Computed values

## Sc5Mg2Rh2Pd (space group #127)
DFT-r2SCAN results
formation energy per atom: -0.59 eV/atom

## La2Rh2Sn (space group #127)
DFT-r2SCAN results
formation energy per atom: -0.84 eV/atom

## Rb2TlUCl8 (space group P2/m)
r2SCAN+U results
formation energy per atom: -1.83 eV/atom

## Y2Ir4CuGa3 (space group #115)
DFT-r2SCAN results
formation energy per atom: -0.69 eV/atom

## C13H18N2O4 (space group #2)
r2SCAN+rVV10 results
formation energy per atom: -0.25 eV/atom

## Ag3Zn5 (space group Cmmm)
DFT-r2SCAN results
formation energy per atom: -0.02 eV/atom

## Ca12MgAg6 (space group #204)
DFT-r2SCAN results
formation energy per atom: -0.18 eV/atom

## RbCeGaSe4 (space group #11)
r2SCAN+rVV10 results
formation energy per atom: -1.40 eV/atom

## NaLiCeSe3 (space group #11)
r2SCAN+rVV10 results
formation energy per atom: -1.62 eV/atom

## Ra2La4CuPtO10 (space group #65)
r2SCAN+U results
formation energy per atom: -2.94 eV/atom

## LiSrBiS3 (space group #11)
DFT-r2SCAN results
formation energy per atom: -1.35 eV/atom

## MgAl4O7 (space group #15)
DFT-r2SCAN results
formation energy per atom: -3.22 eV/atom

## Mg2Pd3Zn4 (space group #12)
DFT-r2SCAN results
formation energy per atom: -0.48 eV/atom

## Ir5CuGa4 (space group #123)
DFT-r2SCAN results
formation energy per atom: -0.34 eV/atom

## Fe4Ir2InSi (space group P-4m2)
DFT-r2SCAN results
formation energy per atom: -0.19 eV/atom

## Li2Cr(CO3)(PO4) (space group P21)
r2SCAN+U results
formation energy per atom: -2.29 eV/atom

## GdN (space group Fm-3m)
DFT-r2SCAN results
formation energy per atom: -1.78 eV/atom
expt.: formation enthalpy -331 kJ/mol (rock salt)

## Mg2In3Sn3 (space group #47)
DFT-r2SCAN results
formation energy per atom: 0.01 eV/atom

## ScCuSb2 (space group #129)
DFT-r2SCAN results
formation energy per atom: -0.50 eV/atom

## FrCoAlF6 (space group #74)
r2SCAN+U results
formation energy per atom: -3.25 eV/atom

## C18H22I2N2O7 (space group C2)
r2SCAN+rVV10 results
formation energy per atom: -0.36 eV/atom

## Rb2TcOCl5 (space group #107)
r2SCAN+rVV10 results
formation energy per atom: -1.69 eV/atom

## C40H24S2 (space group P-1)
r2SCAN+rVV10 results
formation energy per atom: 0.07 eV/atom

## Sc3ZnN (space group #63)
DFT-r2SCAN results
formation energy per atom: -1.01 eV/atom

## Sr2Ca3Pt2 (space group #12)
DFT-r2SCAN results
formation energy per atom: -0.67 eV/atom

## UWC2 (space group #62)
DFT-r2SCAN results
formation energy per atom: -0.38 eV/atom

## Ce2PuI6 (space group #12)
r2SCAN+rVV10 results
formation energy per atom: -1.48 eV/atom

## MnRh3Al2 (space group P4/mmm)
DFT-r2SCAN results
formation energy per atom: -0.96 eV/atom

## LaAg2F6 (space group C2/m)
DFT-r2SCAN results
formation energy per atom: -2.60 eV/atom

## Y6P5F (space group C2/m)
DFT-r2SCAN results
formation energy per atom: -2.02 eV/atom

## Tl2PbTcBr8 (space group #10)
r2SCAN+rVV10 results
formation energy per atom: -0.77 eV/atom

## Eu3Co2In15 (space group #127)
DFT-r2SCAN results
formation energy per atom: -0.30 eV/atom